DFT results

Q: What does BEEF-vdW give for VSnS4 in I-4, tetragonal (remark: doubtful: it includes the strain energy of another functional's geometry)?
A: The ΔEf is -0.55 eV/atom.

Task: estimate the r²SCAN result for Rh4NiPt5 in P3m1, trigonal.
Answer: ΔEf 0.03 eV/atom

Q: What does r²SCAN give for CaYZn2Ga2 in P-3m1, trigonal?
A: The ΔEf is -0.58 eV/atom.

Q: What does r²SCAN-L give for Ga4BAs2Sb3 in Imm2 (remark: doubtful: it includes the strain energy of another functional's geometry)?
A: The ΔEf is -0.13 eV/atom.